trigonal CNbTi in P$\bar{3}$m1, trigonal, ordered, space group P$\bar{3}$m1, 25% unlike pairs by r2SCAN+rVV10 → density of states within about 0.4 eV of the Fermi level 0.702 states/eV per atom
monoclinic HfTe$_{4}$Ti in P2/c, monoclinic by v2-sregTM → density of states within about 0.4 eV of the Fermi level 0.414 states/eV per atom
Mg3HfTi2Pd6 in Cmmm by DFT-r2SCAN → density of states within about 0.4 eV of the Fermi level 0.746 states/eV per atom
trigonal AlCo$_{8}$Ti$_{3}$ in P3m1, trigonal by DFT-r2SCAN (remark: doubtful) → density of states within about 0.4 eV of the Fermi level 1.027 states/eV per atom, spin polarisation near the Fermi level -41.37 %, largest spin moment on one atom 1.650 μB